First-principles data

When Mg₆Pd₂AlGa [Pmm2] (-1% uniaxial strain along [010]) is calculated with r2SCAN meta-GGA, the lattice parameter a is 4.502 angstrom, the b-axis lattice constant is 7.837 angstrom, the c lattice constant is 5.364 angstrom, the crystal density is 3.995 g/cm³, the avg. NN distance rNN is 2.599 angstrom and the shortest Ga–X distance (X in the first shell) is 2.501 angstrom.
When Ti₃Co₂Au₃ [P6̄2m] (at 8 GPa) is calculated with r2SCAN meta-GGA, the lattice parameter a is 6.756 angstrom, the c lattice constant is 2.899 angstrom, the crystal density is 12.35 g/cm³, the avg. NN distance rNN is 2.547 angstrom, the shortest Co–X distance (X in the first shell) is 2.491 angstrom and the longest center-to-vertex distance in the Co coordination polyhedron is 2.899 angstrom.
We ran r2SCAN meta-GGA on Ge₃Si₄C₃ [R3m] (+4.5% uniaxial strain along [11-20]) and found that its lattice parameter a is 3.457 angstrom, its c lattice constant is 43.65 angstrom, its crystal density is 3.942 g/cm³, its avg. NN distance rNN is 1.990 angstrom, its shortest Si–X distance (X in the first shell) is 1.884 angstrom and its longest center-to-vertex distance in the Si coordination polyhedron is 2.395 angstrom.
When GeCl₄ [I4̄2m] (at 6 GPa) is calculated with HSE06+D3, the lattice parameter a is 4.803 angstrom, the c lattice constant is 9.578 angstrom, the crystal density is 3.223 g/cm³, the avg. NN distance rNN is 2.093 angstrom and the average distance from the Cl site to its first coordination shell is 2.093 angstrom.
We ran HSE06 hybrid DFT on NaBiTi₂O₆ [C2/m] and found that its lattice parameter a is 10.80 angstrom, its b-axis lattice constant is 5.403 angstrom, its c lattice constant is 5.645 angstrom, its crystal density is 4.596 g/cm³, its avg. NN distance rNN is 1.930 angstrom and its conventional unit cell angle β is 111.7 deg. When Na0.5Bi0.5TiO3 (alloy, rhombohedral perovskite, R3c) is measured, the density is 6.01 g/cm³ (ceramic, X-ray density, powder XRD Rietveld).
When Ta2GaCl6 [C2/m] (-1.5% biaxial strain in the (001) plane) is calculated with r2SCAN+rVV10, the lattice parameter a is 12.58 angstrom, the b-axis lattice constant is 3.271 angstrom, the c lattice constant is 10.61 angstrom, the crystal density is 5.275 g/cm³, the avg. NN distance rNN is 2.551 angstrom and the shortest Cl–X distance (X in the first shell) is 2.485 angstrom.
When LaPd₄Zn [Cmmm] is calculated with r2SCAN meta-GGA, the lattice parameter a is 5.548 angstrom, the b-axis lattice constant is 8.779 angstrom, the c lattice constant is 4.467 angstrom, the crystal density is 9.617 g/cm³, the avg. NN distance rNN is 2.675 angstrom and the minimum nearest-neighbour distance for Pd is 2.596 angstrom.
When LaAuGa6 [P4/mmm] (-1.5% biaxial strain in the (001) plane) is calculated with r2SCAN meta-GGA, the lattice parameter a is 4.448 angstrom, the c lattice constant is 7.820 angstrom, the crystal density is 8.094 g/cm³, the avg. NN distance rNN is 2.645 angstrom, the shortest La–X distance (X in the first shell) is 3.362 angstrom and the longest center-to-vertex distance in the La coordination polyhedron is 3.371 angstrom.
When MoTe₂ [P6̄m2] is calculated with r2SCAN+rVV10, the lattice parameter a is 3.545 angstrom, the c lattice constant is 22.05 angstrom, the crystal density is 7.289 g/cm³ and the avg. NN distance rNN is 2.724 angstrom. In the lab, MoTe2 (hexagonal, P63/mmc) shows a density of 7.7 g/cm³ (298 K).
When In₃AlGa₂As₃Sb₃ [P31m] is calculated with r2SCAN meta-GGA, the lattice parameter a is 7.484 angstrom, the c lattice constant is 7.118 angstrom, the crystal density is 5.295 g/cm³ and the avg. NN distance rNN is 2.559 angstrom.
We ran r2SCAN meta-GGA on TaW₅Mo [Fmm2] and found that its lattice parameter a is 3.179 angstrom, its b-axis lattice constant is 4.511 angstrom, its c lattice constant is 31.46 angstrom, its crystal density is 17.61 g/cm³ and its avg. NN distance rNN is 2.733 angstrom.
We ran DFT (PBEsol) on CoNi [Pmma] (at 5 GPa) and found that its lattice parameter a is 3.949 angstrom, its b-axis lattice constant is 2.419 angstrom, its c lattice constant is 4.258 angstrom, its crystal density is 9.602 g/cm³, its avg. NN distance rNN is 2.406 angstrom and its shortest Co–X distance (X in the first shell) is 2.404 angstrom.
When Ti₄NiRh [P4/mmm] (-2% biaxial strain in the (001) plane) is calculated with r2SCAN meta-GGA, the lattice parameter a is 2.968 angstrom, the c lattice constant is 9.970 angstrom, the crystal density is 6.674 g/cm³, the avg. NN distance rNN is 2.631 angstrom, the shortest Rh–X distance (X in the first shell) is 2.660 angstrom and the longest center-to-vertex distance in the Rh coordination polyhedron is 2.660 angstrom.
We ran r2SCAN meta-GGA on Ga₅NAs₄ [Imm2] and found that its lattice parameter a is 3.854 angstrom, its b-axis lattice constant is 19.38 angstrom, its c lattice constant is 5.379 angstrom, its crystal density is 5.476 g/cm³ and its avg. NN distance rNN is 2.261 angstrom.
When Rb₂CaMgSb₂ [P4̄m2] is calculated with HSE06 hybrid DFT, the lattice parameter a is 5.119 angstrom, the c lattice constant is 8.597 angstrom, the crystal density is 3.530 g/cm³, the avg. NN distance rNN is 3.324 angstrom, the shortest Mg–X distance (X in the first shell) is 3.064 angstrom and the longest center-to-vertex distance in the Mg coordination polyhedron is 3.064 angstrom.
When Mn₃AsCl₂Br [Pm] is calculated with DFT (PBEsol), the lattice parameter a is 6.700 angstrom, the b-axis lattice constant is 3.865 angstrom, the c lattice constant is 7.390 angstrom, the crystal density is 3.389 g/cm³, the avg. NN distance rNN is 2.422 angstrom and the conventional unit cell angle β is 90.12 deg.